{"compound": "B5NPAs3", "space_group": "Imm2", "method": "PBEsol", "remark": "doubtful: the gap is so narrow that the bands may be inverted", "effective mass of electrons [m_0]": 0.30}
{"compound": "Ba2CdF6", "space_group": "I4/mmm", "method": "r2SCAN", "effective mass of electrons [m_0]": 0.57}
{"compound": "C6H4Br2O2Se", "space_group": "Pc", "method": "rVV10", "remark": "doubtful", "effective mass of electrons [m_0]": 0.86}
{"compound": "C4 O2 S4", "space_group": "P21/c, no. 14", "method": "r2SCAN+D3(BJ)", "effective mass of electrons [m_0]": 2.30}
{"compound": "B1 RbF", "method": "vdW-DF-C09", "effective mass of electrons [m_0]": 0.46}
{"compound": "LuGaB2O6", "space_group": "R-3", "method": "HSE12s", "effective mass of electrons [m_0]": 0.56}
{"compound": "As1 Br2 Cl1 Sr3", "space_group": "P4/mmm, no. 123", "system": "biaxial ε_∥ = +0.5%, (001) plane", "method": "HSE06", "effective mass of electrons [m_0]": 0.41}
{"compound": "Cd1 S2 Se2 Zn3", "space_group": "Cmm2, no. 35", "system": "at the lattice parameters of PbZn3S2Se2", "method": "HSE06", "effective mass of electrons [m_0]": 0.15}
{"compound": "fcc Ar", "method": "optB86b-vdW", "effective mass of electrons [m_0]": 0.57, "observed": "electron mass = 0.5 m_e (solid, from Wannier series of Xe impurity, impurity exciton spectra)"}
{"compound": "Hf4ZrS6Se4", "space_group": "P3m1", "system": "at 0.5 GPa", "method": "HLE16", "effective mass of electrons [m_0]": 0.75}
{"compound": "CN", "space_group": "Pnnm", "system": "at 8 GPa", "method": "HSE06", "remark": "doubtful: the k-points may have missed a band edge, or a crossing of bands", "effective mass of electrons [m_0]": 1.00}
{"compound": "Lu1 O1 Si1", "space_group": "R-3m, no. 166", "method": "vdW-DF2", "effective mass of electrons [m_0]": 0.72}